Simulation summary

Formula	Space group	System	Functional	Remark	Result
MgCl2 surface with (10-14) orientation	-	reaction Mg(acac)2* → Mg vacancy + Mg(acac)2(g) at a top Mg atom (originally bonded to 5 Cl), 1.56 nm² cell	ωB97M-V//r2SCAN+rVV10	not checked against measurements	energy to desorb the etch product 2.76 eV
single Cu atom on a freestanding hexagonal-phase SiO2 bilayer, pristine	-	-	HSE06+rVV10 on r2SCAN+rVV10 geometries	not checked against measurements; a trap on the path costs more to leave	penetration barrier through the sheet from the landing site 0.26 eV
RhAl	Pm-3m	isolated [111] wire in vacuum, 0.96 nm in diameter,, 28 atoms per repeat, as Al14Rh14	DFT-r2SCAN	not checked against measurements	energy ΔE above the bulk crystalline phase (T = 0 K) 0.825 eV/atom; (E − E_bulk)/A at 0 K (A the nominal surface area) 2.39 J m⁻²
H/Si(100)-(2×1) at one H per dimer atom	-	reaction Si-H* + HfCl4 → Si-Cl* + HfHCl3, 1.18 nm² cell, gas at 10 Pa	transition-state theory on HSE06-D3(BJ)//r2SCAN+rVV10	not checked against measurements	Arrhenius activation energy for product desorption into the gas phase at 250 °C 0.76 eV; log10(k_des/s⁻¹) of the gaseous product at 250 °C 10.2
hydrolytic cleavage of the gallium–phosphorus bond of the GaP model compound Ga(OH)2(H2O)-PH2 by H3O⁺ in aqueous acid	-	3 further explicit waters, etchant at 1 mol/L, hydrolysis	r2SCAN-D4/SMD//B3LYP-D4	this method missed its lab check; the metal has fewer neighbors than in many solids, so may react far more easily than its film; the metal may hold too few waters; ωB97M-V's barriers on metals are below measured ones	Δ‡G at 25 °C (greatest increase from the reactants or any preceding local minimum) 51.8 kJ/mol; base-10 logarithm of the per-bond Eyring rate in s⁻¹ at 25 °C and an etchant concentration of 1 mol L⁻¹ 3.7
surface decomposition of CHOH* to COH* + H* on the Si termination of NbSi2(10-12)	-	-	harmonic transition-state theory on r2SCAN+rVV10//rev-vdW-DF2	the same calculation in rev-vdW-DF2 missed its lab check on barriers	log10 kb (s⁻¹ per site, unit coverages) at 300 °C 6.2
InGaZnO4 in a low-density amorphous state at 4.75 g/cm³	-	O atom (bonded to 1 In and 2 Ga at 1.82 to 2.09 Å) (the higher in coupling of 2 such), defect-free, quenched sample 3	DFT-r2SCAN	such values missed their lab check; a learned potential made the glass	¹⁷O C_Q 5.26 MHz; electric-field-gradient (EFG) asymmetry η 0.71
ZrO2:Si (Pca2₁, Si on 6.25% of cation sites)	-	(111) film at 0% biaxial strain, one quasi-random Zr30Si2O64 cell, single domain, axis 1 the long one and 3 along the polarization as counted from fluorite	r2SCAN+rVV10	not checked against measurements	stiffness coefficient C44 77 GPa; stiffness coefficient C55 37 GPa; stiffness coefficient C66 87 GPa